First-principles data

We ran r2SCAN ΔSCF on the V_{Ga}–P_{N} complex in alpha-gallium nitride (charge -3, atom: N with 3 Ga at 1.84 to 1.85 Å, 2.2 Å from the defect) (remark: such values missed their lab check) and found that its change in nitrogen 1s binding energy from its perfect-crystal value is -2.57 eV, its initial-state component of the nitrogen 1s XPS chemical shift, referenced to the defect-free host is -2.57 eV and its final-state contribution to the N 1s core-level shift relative to the perfect crystal is 0.00 eV.

We ran r2SCAN ΔSCF on the V_{N}–Li_{Al} complex in wurtzite aluminum nitride in P63mc, No. 186 (charge -1, atom: N with 3 Al at 1.82 to 1.83 Å and 1 Li at 1.97 Å, 2.0 Å from the defect) (remark: such values missed their lab check) and found that its change in nitrogen 1s binding energy from its perfect-crystal value is -1.63 eV, its initial-state component of the nitrogen 1s XPS chemical shift, referenced to the defect-free host is -1.56 eV and its final-state contribution to the N 1s core-level shift relative to the perfect crystal is -0.07 eV.

We ran HSE06 ΔSCF on r2SCAN+rVV10 geometries on an N atom (in C2H6N; bonded to 2 C, and to Ti of the surface) of the adsorbed product of the step Ta(NMe2)5 → Ta(NMe2)4* + NMe2* on bare anatase TiO2(101) (coverage 0.86 per nm²) (remark: not checked against measurements; the product may have lower forms) and found that its ΔBE(N 1s) referenced to N with 2 C neighbors and one Ta neighbor in gaseous Ta(NMe2)5, 5-atom average is 0.07 eV.

We ran PBEsol ΔSCF on r2SCAN+rVV10 geometries on an N atom (bonded to 2 C) of intact adsorbed 1,2,4-triazole on hydroxylated monoclinic ZrO2(-111), with 4.5 bridging OH per nm² (coverage 0.75 per nm²) (remark: not checked against measurements) and found that its core-level N 1s binding-energy shift (relative to N bonded to 2 C in gaseous triazole) is -0.91 eV.